Calculations on a (100) slab of MoSi4W [C2/m] (film thickness 7.9 Å) with DFT-PBEsol yield a work function of 4.52 eV.
Calculations on Ca4S3Se [Pm-3m] with DFT-r2SCAN yield a volume of 23.9 Å³/atom.